Calculated properties

Compound & Case & Functional & Remark & Result \\
\hline
interstitial N in the Mo(111) subsurface & 1.9 N atoms/nm², most stable site up to 2.15 Å deep & RPBE on rescaled rev-vdW-DF2 geometries & the same calculation in rev-vdW-DF2 missed its lab check on pure metals & absorption energy of N relative to NH₃(g) − 3/2 H₂(g) (negative = exothermic) 1.49 eV; energy relative to adsorbed N 1.77 eV \\
splitting of the silicon model compound Si(SiH₃)(OH)₂-SiH₃ at the Si-Si bond by the OH⁻ anion in water & 3 further explicit waters, etchant at 1 mol/L, associative path & r2SCAN-D4/SMD//B3LYP-D4 & this method missed its lab check; the change with temperature is unreliable & log10 of the Eyring rate constant per bond (s⁻¹) at 80 °C and 1 M etchant 5.2 \\
gaseous HfCp(NH2)3 & name: triamido(cyclopentadienyl)hafnium & ωB97M-V//ωB97X-D3(BJ) & - & cation relaxation energy (E_relaxed − E_neutral geometry) -0.70 eV \\
amorphous HfO₂ surface bearing 6.7 OH groups per nm² & reaction [C4H9S]* + Hf(NMe2)4 → NMe2* + [C4H9S]Hf(NMe2)3 (Hf(NMe2)4 = tetrakis(dimethylamido)hafnium) at a full inhibitor layer of butanethiol (bound by BuSH + OH* → C4H9S* + H2O; 3.3 per nm²), less one molecule per cell,, 1.19 nm² cell & ωB97M-V//r2SCAN+rVV10 & not checked against measurements; in the adsorbed product the ligand only bridges to the surface; one patch of a glass that a learned potential made & ΔEr for forming the adsorbed products from the non-interacting reactants -1.60 eV \\